Calculated properties

gaseous Al(C2H5)2(dmap), 10 Pa in 100 Pa of N2, dmap: 1-dimethylamino-2-propoxide by unimolecular rate theory on r2SCAN-D4//PBE0-D3(BJ) (remark: the same calculation in ωB97M-V missed its lab check on main-group rates) => lg(k/s⁻¹) at 100 °C, total for one-step unimolecular decomposition -13.6, lg(k/s⁻¹) at 200 °C, total for one-step unimolecular decomposition -8.0, lg(k/s⁻¹) at 300 °C, total for one-step unimolecular decomposition -4.2, lg(k/s⁻¹) at 400 °C, total for one-step unimolecular decomposition -1.2, temperature at which the overall one-step unimolecular dissociation rate reaches 0.01 s⁻¹ 370 °C
C_i at the bcc Mo Σ33 (-2 -13 5)/(-3 -3 2) asymmetric boundary (33.6°), number 24 of 76 candidate sites, most stable first, ranked by a machine-learned force field, solute areal density 0.72 nm⁻² by r2SCAN + Landauer transport (remark: this method missed its lab check on pure metals' clean boundaries) => excess specific resistance relative to the clean boundary 0.071 fΩ m², resistance–area product (RA) 0.909 fΩ m², electron reflection coefficient R (mean), (-2 -13 5) side incidence 52.8 %, electron reflection coefficient R (mean), (-3 -3 2) side incidence 52.1 %, G/A (Landauer) 0.5771 ×10¹⁵ S/m²
N on O's site in amorphous Ga-Zn oxide (Ga:Zn = 2:1), at an O site originally bonded to Ga at 1.85 Å, Ga at 2.03 Å, Zn at 2.12 Å, Zn at 2.15 Å by DD-PBE0 (remark: a learned potential made the glass; not checked against measurements, and a related check on crystals missed; one site in one model; includes a lasting rearrangement of the glass) => (+1/-1) defect level below the bottom of the conduction band 1.80 eV, (+1/-1) defect level above the top of the valence band 2.37 eV
Pt(MeCp)Me3 adsorbed on bare monoclinic HfO2(-111), molecular adsorbate, areal density 0.76 nm⁻² by rev-vdW-DF2//r2SCAN+rVV10 (remark: not checked against measurements) => adsorption energy, negative when adsorption is favourable -0.86 eV
vapor-phase abstraction reaction of SiH(CH<sub>3</sub>)<sub>3</sub> with oxygen atoms producing SiH(CH<sub>2</sub>)(CH<sub>3</sub>)<sub>2</sub> and OH by transition-state theory with Eckart tunneling on PW6B95-D3(BJ)//ωB97X-D3(BJ) => log₁₀ of the second-order rate constant (cm³ molecule⁻¹ s⁻¹) in the infinite-pressure limit at 100 °C -12.7, log₁₀ of the second-order rate constant (cm³ molecule⁻¹ s⁻¹) in the infinite-pressure limit at 200 °C -12.5, log₁₀ of the second-order rate constant (cm³ molecule⁻¹ s⁻¹) in the infinite-pressure limit at 300 °C -12.3, log₁₀ of the second-order rate constant (cm³ molecule⁻¹ s⁻¹) in the infinite-pressure limit at 400 °C -12.2
free-standing (001) slab of tetragonal (P42/nmc) ZrO<sub>2</sub> with 6 cation layers, bare surfaces, 2 × 1 lateral supercell, indices for lattice parameters 3.6, 3.6 and 5.2 Å by r2SCAN+rVV10 (remark: not checked against measurements; the k-mesh can miss a band edge) => average ionization potential of the two surfaces 7.60 eV, E<sub>vac</sub> − E<sub>CBM</sub> averaged over both faces 3.69 eV, calculated band gap E<sub>g</sub> (counting any surface states) 3.9 eV
boron at a coherent Σ3 (111)[1-10] twin boundary in face-centered cubic rhodium, with 1.33 solute atoms per square nanometre by DFT-PBEsol (remark: the same calculation in r2SCAN missed its lab check; the solute's site lies off the boundary plane) => E<sub>seg</sub> at the most stable site (reference: most stable site in bulk Rh, negative = bound) 0.00 eV
Si(100)-(2×1), with one NH2 and one H on each dimer, and every NH2 on the same side of the row, recoil ejection of NH2 from the surface, NH<sub>2</sub> launched as a whole along the outward normal, its N having 1 bond to surface Si and lying 0.61 Å below the outermost atom, 1.18 nm² surface cell, T = 0 K by HSE06 on r2SCAN geometries (remark: the same calculation in r2SCAN missed its lab check on differences between elements' cohesive energies) => single-point removal energy of neutral NH<sub>2</sub> with no geometry optimization 3.94 eV